Simulation summary

Q: What does HSE06@PBE give for 4H-ZnS(11-20) (9.6 Å film)?
A: The calculated lowest direct band-gap energy E_dir is 3.590 eV.
Experimentally, bulk ZnS (4H, P63mc) has a band gap of 3.85 eV.

Q: What does WC give for InAl2AsSb2(11-20) (P3m1, No. 156) (4.4 Å film)?
A: The electron affinity χ is 3.75 eV.

Q: What does MACE-MPA-0 (machine-learned potential) give for copper on the germanium site (Cu_Ge) in a sheet of GeSe (1 in 16) (remark: doubtful: it relaxed to a cell whose proportions differ from the given one's by over 8%)?
A: The substitution energy E_sub is 0.07 eV.

Task: estimate the r²SCAN result for TaMoAs4 (P1, No. 1).
Answer: a-axis lattice constant 3.383 angstrom, cell parameter along the b axis 4.912 angstrom, lattice parameter c 7.015 angstrom, calculated density 9.081 g/cm3, average nearest-neighbor distance 2.587 angstrom and average nearest-neighbor distance around Ta (CN = 11) 2.842 angstrom